W5Co [No. 65], -1.5% axial strain in the [100] direction by HSE -> magnetic moment 0.42 Bohr magnetons per atom
Pd3NiAu2 [No. 123], spins antiparallel between neighbouring (110) planes by r²SCAN -> magnetic moment 0.00 Bohr magnetons per atom
ordered LaCoSi0.5Ge0.5P [No. 11], FM by HSE -> magnetic moment 0.39 Bohr magnetons per atom
NiCo6Ag [No. 123] by r²SCAN -> magnetic moment 1.52 Bohr magnetons per atom
Mn2SeTe [Cm] by r²SCAN -> magnetic moment 0.00 Bohr magnetons per atom
CrAs [No. 109] by HSE -> magnetic moment 1.51 Bohr magnetons per atom; vs experiment: CrAs (zincblende, F-43m): saturation moment per atom 1.5 μB (film, 300 K, epitaxial on GaAs(001), field in plane, SQUID magnetometry)
Ni3Ir2Co5 [P3m1], on the lattice of Ru3Ir2Co5 by GGA-PBEsol -> magnetic moment 1.13 Bohr magnetons per atom
SrOsF6 [No. 166] by GGA-PBEsol -> magnetic moment 0.25 Bohr magnetons per atom
Rb2LiCrI6 [P-3m1], -2.25% biaxial strain in the (0001) plane, other dimensions held by GGA-PBEsol -> magnetic moment 0.30 Bohr magnetons per atom
Mn2Fe4CoNi5 [No. 25] by HSE -> magnetic moment 2.01 Bohr magnetons per atom
Mg2MnBr6 [No. 148] by r2SCAN+rVV10 -> magnetic moment 0.56 Bohr magnetons per atom
Fe2AgIn3 [P4/mmm] by r²SCAN -> magnetic moment 0.80 Bohr magnetons per atom